Computed values

When Au on Mo's site in 2H-MoTe2 in P63/mmc (with the pure elements as reservoirs) is calculated with rev-vdW-DF2 with HSE06 band edges (remark: not checked against measurements), the defect formation energy at mid-gap is 3.20 eV and the favoured charge state with the Fermi energy at the middle of the band gap is 0.00 e. When an In atom (bonded to 5 O at 2.11 to 2.23 Å) in amorphous InZnO_x (In/Zn = 5/1) (sample 6, generated by quenching, no defect introduced) is calculated with r²SCAN with semicore states (remark: such values missed their lab check, which had only other elements; a learned potential made the glass), the quadrupole coupling constant C_Q of ¹¹⁵In is -161 MHz.